First-principles data

We ran r2SCAN+rVV10 on a Ti_i center in gamma-indium(II) selenide [R3m] and found that its Bader charge of the Ti atom in charge state +2 is 1.40 e and its Bader charge of the Ti atom in charge state +1 is 1.23 e.
When tetragonal barium palladium arsenide (BaPd2As2) [I4/mmm] (r2SCAN structure) is calculated with r2SCAN + spin-orbit coupling + Boltzmann transport with a constant mean free path (remark: the same calculation in r2SCAN missed its lab check; a component's sign depends on the scattering that is assumed; so anisotropic that a polycrystal's value can lie far from the mean), the low-field ordinary Hall constant at 295 K for a field applied along the a direction (positive if hole-like) is 0.057 ×10⁻¹⁰ m³/C, the initial slope dρ_H/dB of the ordinary Hall resistivity at 295 K for B ∥ c (negative if electron-like) is 3.37 ×10⁻¹⁰ m³/C and the ordinary R_H at 295 K (low-field limit, directional average, negative if electron-like) is 1.16 ×10⁻¹⁰ m³/C.
We ran r²SCAN on an O atom (bonded to 1 In, 1 Ga and 1 Zn at 1.85 to 2.07 Å) in amorphous form of InGaZnO4 (defect-free, quenched sample 4) (remark: such values missed their lab check; a learned potential made the glass) and found that its ¹⁷O quadrupolar coupling constant C_Q is -3.99 MHz and its asymmetry parameter of the nuclear quadrupole interaction is 0.88.
When oxygen displaced off-center from the silicon lattice site in hexagonal NbSi2 (niobium disilicide) [P6222] is calculated with PBEsol (remark: not checked against measurements), the formation energy relative to the most stable O site in the extreme Nb-rich limit, where a native defect has zero formation energy is 0.00 eV, the formation energy relative to the most stable O site in the extreme Si-rich limit, where a native defect has zero formation energy is 3.02 eV and the formation energy relative to the most stable O site, at the midpoint of the chemical potential range is 0.81 eV.
When the Ruddlesden-Popper form of Ba3Hf2O7 ((001) film at +2% biaxial strain, space group Cmcm) is calculated with PBEsol (remark: not checked against measurements; functionals give different space groups), the lowest Γ-point optical phonon frequency (24-atom cell, no LO-TO splitting) is 37 cm-1 and the frequency of the highest zone-center optical mode (24 atoms per cell, no LO/TO splitting) is 756 cm-1.
We ran ωB97X-D3(BJ) on the gas-phase addition pathway from MoO2Br2 + H2 to MoH(O)(OH)Br2 and found that its hydrogen–hydrogen distance for the ruptured bond in the reaction product is 3.65 angstrom, its MBO of the cleaved H–H bond in the product is 0.00, its d(Mo–H) of the new bond in the product is 1.66 angstrom, its Mayer bond order of the product's new molybdenum–hydrogen bond is 0.89, its d(H–O) of the new bond in the product is 0.97 angstrom and its Mayer bond order of the product's new hydrogen–oxygen bond is 0.94.
We ran transition-state theory with Eckart tunneling on PBE0-D3(BJ)//ωB97X-D3(BJ) on the gas-phase addition pathway from MoOCl4 + N2H4 to Mo(NH2NH)(OH)Cl4 (remark: not checked against measurements; may be far slower at low pressure) and found that its log10 k_HPL at 100 °C (k in cm³/molecule/s) is -19.9, its log10 k_HPL at 200 °C (k in cm³/molecule/s) is -19.0, its log10 k_HPL at 300 °C (k in cm³/molecule/s) is -18.4 and its log10 k_HPL at 400 °C (k in cm³/molecule/s) is -17.8.
When gaseous Al(iPr)2 (name: diisopropylaluminium) is calculated with B2GP-PLYP-D3(BJ)//ωB97X-D3(BJ) (remark: not checked against measurements), the first vertical ionization energy is 6.61 eV, the vertical first electron affinity is 0.65 eV, the electron affinity E(optimized neutral) − E(optimized anion) is 0.98 eV and the E(neutral) − E(anion) at the anion's equilibrium geometry is 1.23 eV.
When hexagonal Ti (titanium) [P63/mmc] (in tension along [10-10], other stresses relaxed) is calculated with r²SCAN (remark: in r2SCAN the structure is unstable, or nearly so, even before it's strained; run without spin, though a magnetic state lies lower at the highest stress; sensitive to the electronic smearing), the true tensile stress at 1% strain is 1.34 GPa, the true tensile stress at 2.5% strain is 3.24 GPa, the true tensile stress at 5% strain is 5.93 GPa, the true tensile stress at 7.5% strain is 8.28 GPa, the true tensile stress at 10% strain is 9.82 GPa and the true tensile stress at 12.5% strain is 10.7 GPa.
We ran LDA on wurtzite GaN co-doped with Zn (16.7% of cation sites) and Si (16.7% of cation sites) ((0001) film at 0% biaxial strain, one quasi-random Ga32Zn8Si8N48 cell) (remark: not checked against measurements) and found that its piezoelectrically stiffened longitudinal sound velocity along the c axis is 8.34 km/s.
When SiBrCl3* → SiCl3* + Br* on the Si-terminated tetragonal WSi2(112) surface is calculated with RPBE//rev-vdW-DF2 (remark: the reactant is unbound in this method, so this means little), the activation energy from the adsorbed reactant is 0.63 eV.
When an In atom (bonded to 5 O; 3.27 Å from the defect) at interstitial H (charge -1; as H on metal; nearest metals In at 2.0 Å, In at 2.0 Å, In at 2.5 Å, In at 3.0 Å and Zn at 3.1 Å) in amorphous In-Ga-Zn-O (In:Ga:Zn = 10:1:1) is calculated with LAK on r2SCAN geometries (remark: such values missed their lab check, which had only other elements; a learned potential made the glass; usually not the lowest form at this charge; the sign means little, as η is near 1), the ¹¹⁵In NMR quadrupolar coupling parameter C_Q is 204 MHz.